DFT results

VO (space group Pmmn), (010) surface, on: cation, u: V 3 by r2SCAN+U with 3 eV on V -> adsorption energy for CO bound to a cationic metal or metalloid centre -0.85 eV, adsorption energy for H2O bound to a cationic metal or metalloid centre -0.67 eV, E_ads(CO) − E_ads(H2O) on a metal or metalloid ion -0.18 eV
tetragonal LiMnTiO4(001) (space group #95), on: cation by r2SCAN+U -> adsorption energy for CO bound to a cationic metal or metalloid centre -0.36 eV
Sc4V2O9 (space group P-3c1), (01-12) surface by r2SCAN+U -> adsorption energy for CO bound to a cationic metal or metalloid centre -0.88 eV
beta-silver gallium oxide(100) by r2SCAN meta-GGA -> adsorption energy for CO bound to a cationic metal or metalloid centre -0.82 eV
monoclinic Li3Al2VO6(131) (space group #12) by r2SCAN meta-GGA -> adsorption energy for CO bound to a cationic metal or metalloid centre -0.94 eV
La18Ni12O41 (space group Cm), (010) surface by r2SCAN+U -> adsorption energy for CO bound to a cationic metal or metalloid centre -0.30 eV
cubic TiV2O4(100) (space group #227), on: cation by r2SCAN+U -> adsorption energy for CO bound to a cationic metal or metalloid centre -1.31 eV
Ba3Sb2O6 (space group P-1), (010) surface, on: cation by r2SCAN meta-GGA -> adsorption energy for CO bound to a cationic metal or metalloid centre -0.27 eV, adsorption energy for H2O bound to a cationic metal or metalloid centre -1.08 eV, E_ads(CO) − E_ads(H2O) on a metal or metalloid ion 0.81 eV
triclinic Ba3Ti3O8(100) (space group #2) by r2SCAN+U -> adsorption energy for CO bound to a cationic metal or metalloid centre -1.80 eV
monoclinic Ti2VO5(10-1) (space group #15) by r2SCAN+U -> adsorption energy for CO bound to a cationic metal or metalloid centre -1.63 eV
spinel cadmium ferrite(100) by r2SCAN+U -> adsorption energy for CO bound to a cationic metal or metalloid centre -0.47 eV
monoclinic nickel metasilicate(110) (space group #15) by r2SCAN+U -> adsorption energy for CO bound to a cationic metal or metalloid centre -0.63 eV
orthorhombic CaZrO3 (space group Pnma), (010) surface, on: cation by r2SCAN meta-GGA -> adsorption energy for CO bound to a cationic metal or metalloid centre -0.42 eV
triclinic Mg8V5O16(112) (space group #1), on: cation, u: V 3 by r2SCAN+U with 3 eV on V -> adsorption energy for CO bound to a cationic metal or metalloid centre -0.54 eV
monoclinic LuWO4(010) (space group #13) by r2SCAN+U -> adsorption energy for CO bound to a cationic metal or metalloid centre -0.38 eV
zinc-blende cobalt(II) oxide(110), on: cation, u: Co 4 by r2SCAN+U with 4 eV on Co -> adsorption energy for CO bound to a cationic metal or metalloid centre -0.83 eV, adsorption energy for H2O bound to a cationic metal or metalloid centre -1.29 eV, E_ads(CO) − E_ads(H2O) on a metal or metalloid ion 0.46 eV
monoclinic Gd2W4O15(100) (space group #14), on: cation by r2SCAN+U -> adsorption energy for CO bound to a cationic metal or metalloid centre -0.43 eV, adsorption energy for H2O bound to a cationic metal or metalloid centre -1.02 eV, E_ads(CO) − E_ads(H2O) on a metal or metalloid ion 0.59 eV
tetragonal Ba3VO5(112) (space group #140) by r2SCAN+U -> adsorption energy for CO bound to a cationic metal or metalloid centre -0.71 eV
monoclinic CaBiO3(11-3) (space group #14) by r2SCAN meta-GGA -> adsorption energy for CO bound to a cationic metal or metalloid centre -0.34 eV
Magnéli phase V6O11(103), on: cation by r2SCAN+U -> adsorption energy for CO bound to a cationic metal or metalloid centre -0.72 eV
rhombohedral Ca6Co3RhO12(01-1) (space group #148) by r2SCAN+U -> adsorption energy for CO bound to a cationic metal or metalloid centre -0.37 eV